Calculated properties

[DFT-PBEsol] B2 RuAl in Pm-3m, Co on Ru's site (remark: not checked against measurements): one third of the trace of the isotropic elastic dipole tensor, Tr(P)/3 (positive if the defect expands the lattice) = -4.4 eV
[DFT-r2SCAN] B2 AlNi in Pm-3m, No. 221, P-for-Al substitution (PAl) (remark: not checked against measurements): one third of the trace of the isotropic elastic dipole tensor, Tr(P)/3 (positive if the defect expands the lattice) = -2.1 eV
[DFT-HSE06] c-Si, S on a lattice site (SSi), lowest formation energy configuration for each q: principal value of the isotropic elastic dipole tensor, P, for q = +2 and EF = E_VBM (positive = expansive) = 0.0 eV
[DFT-r2SCAN] rock-salt MgO, O vacancy (VO), lowest formation energy configuration for each q (remark: the supercell may bias an open shell's anisotropy; not checked against measurements): principal value of the isotropic elastic dipole tensor, P, for q = +1 and EF = E_VBM (positive = expansive) = 2.8 eV
[DFT-HSE06] zinc-blende Si0.5Ge0.5, S-for-Si substitution (SSi), ordered phase of the alloy, minimum-energy defect configuration at each q (remark: not checked against measurements): principal value of the isotropic elastic dipole tensor, P, for q = +2 and EF = E_VBM (positive = expansive) = 2.3 eV
[DFT-r2SCAN] zinc-blende InP, Li-for-In substitution (LiIn), lowest formation energy configuration for each q: principal value of the isotropic elastic dipole tensor, P, for q = -2 and EF = E_VBM (positive = expansive) = -3.6 eV
[RPBE] fluorite-type NiSi2, Au-for-Ni substitution (AuNi) (remark: not checked against measurements): one third of the trace of the isotropic elastic dipole tensor, Tr(P)/3 (positive if the defect expands the lattice) = 13.4 eV
[RPBE] fcc Cu, Ni on a lattice site (NiCu) (remark: the same calculation in PBEsol missed its lab check): one third of the trace of the isotropic elastic dipole tensor, Tr(P)/3 (positive if the defect expands the lattice) = -1.2 eV
[DFT-r2SCAN] fcc Rh, Zn on a lattice site (ZnRh) (remark: the same calculation in PBEsol missed its lab check): one third of the trace of the isotropic elastic dipole tensor, Tr(P)/3 (positive if the defect expands the lattice) = -0.4 eV
[DFT-PBEsol] bcc W, W vacancy (VW) (remark: this method missed its lab check): one third of the trace of the isotropic elastic dipole tensor, Tr(P)/3 (positive if the defect expands the lattice) = -11.5 eV
[DFT-PBEsol] B1 CTa, Y-for-Ta substitution (YTa) (remark: not checked against measurements): one third of the trace of the isotropic elastic dipole tensor, Tr(P)/3 (positive if the defect expands the lattice) = 13.4 eV
[RPBE] fluorite-type CoSi2 in Fm-3m, Ge on Si's site (remark: not checked against measurements): one third of the trace of the isotropic elastic dipole tensor, Tr(P)/3 (positive if the defect expands the lattice) = 3.4 eV
[RPBE] Mo in Im-3m, Ti on Mo's site (remark: the same calculation in PBEsol missed its lab check): one third of the trace of the isotropic elastic dipole tensor, Tr(P)/3 (positive if the defect expands the lattice) = -0.1 eV
[DFT-PBEsol] fcc Ir, Be on a lattice site (BeIr) (remark: this method missed its lab check): one third of the trace of the isotropic elastic dipole tensor, Tr(P)/3 (positive if the defect expands the lattice) = -8.8 eV
[DFT-PBEsol] diamond-cubic Ge, Ga interstitial (Ga_i), lowest-energy structure on the migration pathway (remark: the same calculation in r2SCAN missed its lab check): principal value of the isotropic elastic dipole tensor, P, for q = +1 and EF = E_VBM (positive = expansive) = 9.4 eV
[DFT-PBEsol] face-centered cubic Al, Mg on a lattice site (MgAl) (remark: this method missed its lab check): one third of the trace of the isotropic elastic dipole tensor, Tr(P)/3 (positive if the defect expands the lattice) = 2.5 eV
[DFT-HSE06] zinc-blende AsGa, Ge interstitial (Ge_i), lowest-energy structure on the migration pathway (remark: the same calculation in r2SCAN missed its lab check): principal value of the isotropic elastic dipole tensor, P, for q = +2 and EF = E_VBM (positive = expansive) = 10.2 eV
[DFT-r2SCAN] C in Fd-3m, No. 227, Sb on a lattice site (SbC), lowest formation energy configuration for each q: principal value of the isotropic elastic dipole tensor, P, for q = +1 and EF = E_VBM (positive = expansive) = 48.6 eV
[RPBE] Co in Fm-3m, S on Co's site (remark: this method missed its lab check): one third of the trace of the isotropic elastic dipole tensor, Tr(P)/3 (positive if the defect expands the lattice) = 1.2 eV
[DFT-PBEsol] rock-salt NZr, C-for-N substitution (CN) (remark: not checked against measurements): one third of the trace of the isotropic elastic dipole tensor, Tr(P)/3 (positive if the defect expands the lattice) = 3.3 eV
[DFT-PBEsol] Ni in Fm-3m, No. 225, Ge on a lattice site (GeNi) (remark: the same calculation in RPBE missed its lab check): one third of the trace of the isotropic elastic dipole tensor, Tr(P)/3 (positive if the defect expands the lattice) = 3.1 eV